According to DFT (r2SCAN), Sr6HfO8 (Fm-3m) (at 600 K) has a median free path (heat carriers) of 20 nm, a median speed (heat carriers) of 3.1 km/s and a median lifetime (heat carriers) of 5.3 ps.
According to DFT (r2SCAN), D022 VPt3 (I4/mmm) (at 600 K) has a median free path (heat carriers) of 5.9 nm, a median speed (heat carriers) of 1.8 km/s and a median lifetime (heat carriers) of 3.2 ps.